tetragonal CuZrGe [I4/mmm] by r2SCAN meta-GGA -> mass per unit volume 7.712 g cm⁻³, average distance from each atom to its closest neighbor 2.617 Å, lattice parameter a 3.802 Å, lattice parameter c 13.55 Å, average distance from the Zr site to its 9 nearest neighbors 2.852 Å